First-principles data

Task: estimate the r2SCAN+rVV10 result for rhombohedral Na3GdI3Br3 (space group R3).
Answer: Gd atomic magnetic moment μ(Gd) 6.98 μ_B

Q: What does r2SCAN+U give for CsTlUBr6 (space group P-31c)?
A: The U atomic magnetic moment μ(U) is 1.97 μ_B.

Task: estimate the r2SCAN+U result for tetragonal CrPaF6 (space group I4/mmm).
Answer: Cr atomic magnetic moment μ(Cr) 3.12 μ_B and Pa atomic magnetic moment μ(Pa) 0.83 μ_B

Q: What does r2SCAN+rVV10 give for cubic Ba6Sn2NS (space group Fm-3m)?
A: The Sn atomic magnetic moment μ(Sn) is 0.06 μ_B.

Task: estimate the r2SCAN result for monoclinic ordered Cs0.5Li0.5RuO4 (space group C2/m).
Answer: Ru atomic magnetic moment μ(Ru) 0.39 μ_B

Q: What does r2SCAN give for tetragonal Cr2Ni9Zn (space group P4/mmm)?
A: The Cr atomic magnetic moment μ(Cr) is 2.47 μ_B.

Task: estimate the r2SCAN result for orthorhombic Sc2Ni8P (space group Amm2).
Answer: Sc atomic magnetic moment μ(Sc) -0.04 μ_B

Q: What does r2SCAN give for Rb2Pt3NpO12 (space group R-3m)?
A: The Pt atomic magnetic moment μ(Pt) is 0.28 μ_B.